First-principles data

Formula & Symmetry & System & Functional & Calculated band gap [eV] \\
\hline
SnZnGe2O6 & No. 15 & - & HISS & 3.7 \\
LaAg4Al2 & - & (100) film, about 10 Å thick (on the ordered crystal's own axes), with Au for the outermost Ag & HSEsol & 0.0 \\
Ag4Al3 & - & (100) film, about 11 Å thick ({211} on the underlying cubic axes), with Hg for the outermost Ag & HSE12s & 0.0 \\
(110) PtNiAl2 surface & No. 225 & 6.3 Å film & r²SCAN & 0.0 \\